GaV4GeC2(11-20) slab in P-6m2, hexagonal, 4.4 Å film / GGA-PBEsol / vacuum work function: 4.0 eV
NiB(010) slab in Pnma, orthorhombic, 8.9 Å film / GGA-PBEsol / vacuum work function: 5.4 eV
ScSbSeTe2, Bi substituting for Se in a sheet, 1 in 4 / GGA-PBEsol (remark: doubtful) / vacuum work function: 5.0 eV
InFe2Nb(110) slab in Fm-3m, cubic, 8.6 Å film / LDA / vacuum work function: 4.7 eV
LiNbOsSn in F-43m, (110) surface, 11.1 Å film / HSE / vacuum work function: 3.8 eV
Al2InIr3(110) slab in P4/mmm, tetragonal, 4.2 Å film / GGA-PBEsol / vacuum work function: 4.9 eV
Al3ZnSc2(10-10) slab in P6_3/mmc, hexagonal, 4.6 Å film / SG4 / vacuum work function: 3.6 eV
FePt2 in I4/mmm, (001) surface, 17.0 Å film / LDA / vacuum work function: 5.3 eV
VTi3C2N2(010) slab in Cm, monoclinic, 7.4 Å film / HSE / vacuum work function: 3.5 eV
RbSb(010) slab in P2_1/c, monoclinic, 14.3 Å film / r²SCAN / vacuum work function: 3.0 eV
AgZrMg(110) slab in P4/nmm, tetragonal, 11.6 Å film / HSE12 / vacuum work function: 4.0 eV
CrV(111) slab in Fd-3m, cubic, 16.6 Å film / r2SCAN+rVV10 / vacuum work function: 4.2 eV
AlCuPt(110) slab in F-43m, cubic, 10.2 Å film / GGA-PBEsol / vacuum work function: 4.6 eV
AuCaAs, (11-20)-oriented film, about 11 Å thick (on the ordered crystal's own axes), with P for the outermost As / r²SCAN / vacuum work function: 3.9 eV
In2Ni(010) slab in Fddd, orthorhombic, 7.0 Å film / r²SCAN / vacuum work function: 4.2 eV
Ru3TaGe2, (101)-oriented film, about 11 Å thick (on the ordered crystal's own axes), with Pd for the outermost Ru / r²SCAN / vacuum work function: 4.8 eV
MoV2S6 in C2/m, monoclinic, freestanding sheet, 2 layers / HSE06+D3(BJ) / vacuum work function: 5.8 eV
Sc2SbTe(11-20) slab in P6_3/mmc, hexagonal, 10.2 Å film / HSE12s / vacuum work function: 3.7 eV
ZrMoGe in Pnma, (100) surface, 7.0 Å film / r²SCAN / vacuum work function: 2.9 eV
AlAuScLi(110) slab in F-43m, cubic, 9.0 Å film / LDA / vacuum work function: 3.2 eV
GaNiTa, (110)-oriented film, about 12 Å thick, with In for the outermost Ga / GGA-PBEsol / vacuum work function: 4.3 eV
HfSeTe in Cm, monoclinic, freestanding sheet, 2 layers / LDA / vacuum work function: 5.1 eV
NbPd, (100) film, about 9 Å thick (on the ordered crystal's own axes), with Ta for the outermost Nb / GGA-PBEsol / vacuum work function: 4.6 eV
In4Ca9(101) slab in I4/m, tetragonal, 4.9 Å film / LDA / vacuum work function: 2.4 eV